L12 titanium trialuminide in No. 221
functional: PBEsol+DMFT
max. long-lived d moment (PM state): 0.173 μ_B
maximum short-time (τ = 0) d-shell moment: 1.655 μ_B
quasiparticle mass enhancement: 1.131

hexagonal tungsten carbide
functional: LDA
density of states within about 0.2 eV of the Fermi energy: 0.152 states/eV per atom
avg. Fermi velocity vF: 5.346 10⁵ m/s

Y3NiZn2Al3 in No. 189
functional: r2SCAN
a-axis length: 6.986 Å
c: 4.153 Å
mass density: 5.082 g cm⁻³
average nearest-neighbor distance: 2.717 Å

Nb3Pd2 in No. 139
functional: r2SCAN
density of states within about 0.2 eV of the Fermi energy: 0.727 states/eV per atom

ScHfNi in P4/nmm
functional: r2SCAN-L
mean atomic volume: 20 A^3/atom

magnesium orthosilicate (Mg2SiO4) in No. 164, (0001) plane strained biaxially by +3%, remaining dimensions unchanged
functional: r2SCAN
lowest optical phonon frequency at Γ (imaginary shown as negative): 152.3 cm-1
average high-frequency dielectric constant: 2.694
directionally averaged long-wavelength refractive index: 1.641
extraordinary minus ordinary refractive index: 0.016
experiment: unstrained Mg2SiO4 (forsterite): refractive index = 1.67 (at 589 nm, single value for birefringent crystal); unstrained Mg2SiO4 (forsterite, Pnma): size of the birefringence = 0.035 (at 589 nm)

ZrMo4VN6 in R3
functional: optB86b-vdW
density of states within about 0.4 eV of the Fermi energy: 0.586 states/eV per atom

Ca2AuO2Br in No. 166, (0001) plane strained biaxially by -4.5%, remaining dimensions unchanged
functional: AM05
theoretical smallest valence-to-conduction band gap at the same k-point: 2.915 eV